Calculated properties

Q: What does PBEsol on HSE06 geometries give for the complex formed by Ga-site Ge and O-site C (Ge(Ga)–C(O)) in β-Ga2O3 (C2/m, no. 12) (charge 0, spin 1/2, on the Ga site with 4 O at a mean 1.84 Å and the O site with 3 Ga at a mean 1.87 Å, about C1 symmetry, nucleus: O with 3 Ga at 1.85 to 1.94 Å, 2.75 Å from the atom with the most spin)?
A: The isotropic part of the ¹⁷O hyperfine tensor is -27.9 MHz, the anisotropic ¹⁷O hyperfine coupling constant b (A∥ = a + 2b) is -9.29 MHz, the nuclear quadrupole coupling constant of ¹⁷O is 6.10 MHz and the spin density integrated over the atom's Voronoi cell is 0.063 electrons.

Task: estimate the rev-vdW-DF2 result for C2H5 adsorbed on Rh(111) precovered with 1.3 hfac per nm² (1.57 nm² cell, hfac: hexafluoroacetylacetonate).
Answer: total net Bader charge summed over the adsorbate atoms -0.01 e, adsorbate-induced work function change -0.20 eV and largest harmonic frequency of the adsorbed species 2983 cm-1

Q: What does DFT (LDA) give for monoclinic (P21/c) Hf0.5Zr0.5O2 with Tm on 12.5% of the cation sites and compensating vacancies on 3.12% of the O sites (stress-free, one quasi-random Hf14Zr14Tm4O62 cell) (remark: not checked against measurements; 4f levels left out)?
A: The calculated Eg (counting any defect levels) is 3.52 eV.

Task: estimate the RPBE result for ordered P-for-Ge substitution (1 per 16 Ge sites) in Ge (Fd-3m, no. 227) (neutral Ge15P cell of symmetry R3m, in tension along [111], other stresses relaxed).
Answer: true axial stress σt under 1% tensile strain 0.66 GPa, true axial stress σt under 2.5% tensile strain 2.02 GPa, true axial stress σt under 5% tensile strain 4.14 GPa, true axial stress σt under 7.5% tensile strain 6.00 GPa, true axial stress σt under 10% tensile strain 7.54 GPa and true axial stress σt under 12.5% tensile strain 8.69 GPa